DFT results

Sc3Ag2Ga3 [Cmcm, orthorhombic]
functional: r²SCAN
volume: 19.0 A^3/atom

TlVCl4 [I41/amd, tetragonal]
functional: r2SCAN+U+rVV10
principal EFG component V_zz at the Cl site: 8.99 ×10²¹ V/m²
Cl-site field-gradient asymmetry parameter: 0.29
absolute value of the nuclear quadrupole coupling constant of chlorine: 17.8 MHz
maximum chlorine nuclear quadrupole resonance (NQR) frequency: 9.01 MHz

Nb21S8 [I4/m, tetragonal]
functional: r²SCAN
minimum Nb–S interatomic distance: 2.44 Å

BaTe3O8 [C2/c, monoclinic]
functional: r²SCAN
G: 26.8 GPa
Young's modulus E: 65.5 GPa
Poisson ratio: 0.22
ρ_calc: 5.64 g/cm^3
bulk modulus B: 34.9 GPa
universal anisotropic index: 1.4

Ca9Ga10Nb2Si6O42 [P1]
functional: r²SCAN
energy separation to the next valence band of the same spin: 0.01 eV
splitting between the highest spin-up and highest spin-down valence states: 0.01 eV

gamma-disodium tetraborate
functional: r²SCAN
splitting of the top two valence bands: 0.00 eV

disodium ditungstate [Cmc21, orthorhombic]
functional: r²SCAN
minimum W–O interatomic distance: 1.74 Å
minimum Na–O interatomic distance: 2.38 Å

Fe14RhIr [P4/mmm, tetragonal]
functional: r²SCAN
Rh spin moment magnitude (with SOC): 0.92 Bohr magnetons
Ir spin moment magnitude (with SOC): 0.69 Bohr magnetons
total spin moment M_spin with spin–orbit coupling (SOC): 39.82 μB per formula unit